{"formula": "Ga2B2AsP3", "sg": "Pm", "xc": "GGA-PBEsol", "E_form [eV/atom]": -0.18}